DFT results

r²SCAN predicts that LaPd4Sb [Cmmm] has a ΔHf of -0.8 eV/atom.

r²SCAN gives LaPd9Au3 [C2/m] a ΔHf of -0.3 eV/atom.

r²SCAN predicts that CMg4N4 [Pnma] has a ΔHf of -0.8 eV/atom.

r2SCAN+rVV10 gives Rb12KO7 [R-3] a ΔHf of -1.0 eV/atom.

r²SCAN gives AgBaGa [P213] a ΔHf of -0.4 eV/atom.

r²SCAN gives La3Ru2In3 [C2/m] a ΔHf of -0.5 eV/atom.

r²SCAN gives HfRhZn3 [P21/m] a ΔHf of -0.4 eV/atom.

r²SCAN predicts that Be2H8LiNa3 [P-3m1] has a ΔHf of -0.3 eV/atom.

r2SCAN+rVV10 predicts that Rb2NbI5Cl [I4mm] has a ΔHf of -1.2 eV/atom.

r²SCAN predicts that Ba6Pd5O15 [C2] has a ΔHf of -1.8 eV/atom.

r2SCAN+rVV10 gives Cs2MgS4Zn2 [C2/m] a ΔHf of -1.3 eV/atom.

r2SCAN+rVV10 predicts that Br8Ca2NaSb [P2/m] has a ΔHf of -1.6 eV/atom.

r²SCAN predicts that Y5Cu2Ga [I4/mcm] has a ΔHf of -0.3 eV/atom.

r2SCAN+U predicts that MnO4Rh [I41md] has a ΔHf of -1.4 eV/atom.

r²SCAN gives LaNi4Y [F-43m] a ΔHf of -0.3 eV/atom.

r²SCAN predicts that Au5Mg6Zn [Immm] has a ΔHf of -0.5 eV/atom.